Computed values

With the study of adsorption in HSE06 (starting from r2SCAN+rVV10's structures), we obtain for tetragonal Al2GeS (110) (space group I-42d, No. 122) (slab: large) an OH adsorption energy (HSE06) of -1.13 eV, a H2O adsorption energy (HSE06) of -1.26 eV and an OH adsorption energy minus H2O adsorption energy with the HSE06 hybrid functional of 0.13 eV.
With the study of adsorption in HSE06 (starting from r2SCAN's structures), we obtain for the (0001) surface of NiSnO3 (space group R-3) an OH adsorption energy (HSE06) of 1.47 eV.
Calculations on ilmenite-type MnO3Sn (0001) (space group R-3, No. 148) with the study of adsorption in HSE06 (starting from r2SCAN's structures) yield an OH adsorption energy (HSE06) of 0.79 eV.
With the study of adsorption in HSE06 (starting from r2SCAN's structures), we obtain for cubic BaO6SrWZn (110) (space group F-43m, No. 216) an OH adsorption energy (HSE06) of 0.78 eV.
With the study of adsorption in HSE06 (starting from r2SCAN's structures), we obtain for the (102) surface of NaBi2FeO6 (space group P21) (slab: large) an OH adsorption energy (HSE06) of 1.42 eV.
Calculations on tetragonal O5SiV2 (001) (space group I41/amd, No. 141) with the study of adsorption in HSE06 (starting from r2SCAN's structures) yield an OH adsorption energy (HSE06) of -1.07 eV.
Calculations on rock-salt NiO (100) with the study of adsorption in HSE06 (starting from r2SCAN's structures) yield an OH adsorption energy (HSE06) of 1.94 eV.
With the study of adsorption in HSE06 (starting from r2SCAN's structures), we obtain for rhombohedral FeLaO3 (10-14) (space group R-3c, No. 167) an OH adsorption energy (HSE06) of 0.79 eV.
With the study of adsorption in HSE06 (starting from r2SCAN's structures), we obtain for the (11-3) surface of LaAu2Al3 (space group C2/m) an OH adsorption energy (HSE06) of -1.48 eV, a HSE06 ΔE_ads(Cl) of -1.92 eV and a HSE06 adsorption energy difference E_ads(Cl) − E_ads(OH) of -0.435 eV.
Calculations on the (100) face of padmaite (BiPdSe) with the study of adsorption in HSE06 (starting from r2SCAN's structures) yield an OH adsorption energy (HSE06) of 0.72 eV, a HSE06 ΔE_ads(O) of 2.24 eV and a HSE06 adsorption energy difference E_ads(O) − E_ads(OH) of 1.52 eV.
Calculations on monoclinic Gd5O12Y3 (111) (space group C2/c, No. 15) (slab: large) with the study of adsorption in HSE06 (starting from r2SCAN's structures) yield an OH adsorption energy (HSE06) of 0.94 eV.
Calculations on monoclinic Al3Au2Ca (11-3) (space group C2/m, No. 12) with the study of adsorption in HSE06 (starting from r2SCAN's structures) yield an OH adsorption energy (HSE06) of -1.57 eV, a HSE06 ΔE_ads(Cl) of -1.66 eV and a HSE06 adsorption energy difference E_ads(Cl) − E_ads(OH) of -0.087 eV.
Calculations on tetragonal Dy2Mo3O12 (001) (space group P-421m, No. 113) (slab: large) with the study of adsorption in HSE06 (starting from r2SCAN's structures) yield an OH adsorption energy (HSE06) of 2.27 eV.
With the study of adsorption in HSE06 (starting from r2SCAN's structures), we obtain for orthorhombic In2Mo3O12 (010) an OH adsorption energy (HSE06) of 2.20 eV.
With the study of adsorption in HSE06 (starting from r2SCAN's structures), we obtain for monoclinic Al3CaPt2 (11-3) (space group C2/m, No. 12) an OH adsorption energy (HSE06) of -1.77 eV, a HSE06 ΔE_ads(Cl) of -1.85 eV and a HSE06 adsorption energy difference E_ads(Cl) − E_ads(OH) of -0.087 eV.
With the study of adsorption in HSE06 (starting from r2SCAN's structures), we obtain for B-type O3Y2 (20-1) an OH adsorption energy (HSE06) of 1.73 eV.
With the study of adsorption in HSE06 (starting from r2SCAN's structures), we obtain for tetragonal O8Pr2SbV (100) (space group I-4m2, No. 119) an OH adsorption energy (HSE06) of 2.27 eV.
With the study of adsorption in HSE06 (starting from r2SCAN's structures), we obtain for monoclinic FeLaO6SnSr (010) (space group Pc, No. 7) an OH adsorption energy (HSE06) of 0.16 eV.
Calculations on the (0001) surface of CuFeO3 (space group R-3) with the study of adsorption in HSE06 (starting from r2SCAN's structures) yield an OH adsorption energy (HSE06) of 1.82 eV.
With the study of adsorption in HSE06 (starting from r2SCAN's structures), we obtain for the (100) surface of PrMnO4 (space group I41/amd) an OH adsorption energy (HSE06) of 2.16 eV.
Calculations on monoclinic GaNbO4 (001) (space group C2/m, No. 12) with the study of adsorption in HSE06 (starting from r2SCAN's structures) yield an OH adsorption energy (HSE06) of 2.08 eV.
Calculations on the (10-14) surface of LaGdO2 (space group R-3m) with the study of adsorption in HSE06 (starting from r2SCAN's structures) yield an OH adsorption energy (HSE06) of -1.87 eV.
Calculations on β-Ga2O3 (100) (space group C2/m, No. 12) with the study of adsorption in HSE06 (starting from r2SCAN's structures) yield an OH adsorption energy (HSE06) of 2.49 eV.
With the study of adsorption in HSE06 (starting from r2SCAN's structures), we obtain for hexagonal Ca5O13V3 (10-11) (space group P63/m, No. 176) an OH adsorption energy (HSE06) of 0.39 eV.